{"formula": "In3AlP2Sb2", "sg": "R3m", "case": "+0.5% uniaxial strain along [11-20]", "xc": "DFT-PBEsol", "calculated energy band gap [eV]": 0.0}
{"formula": "MgSiO3", "sg": "R3c", "measured": "MgSiO3 (enstatite, Pbca): band gap 8.8 eV (300 K, normal-incidence specular reflectance)", "xc": "GW (G0W0@PBE)", "calculated energy band gap [eV]": 8.2}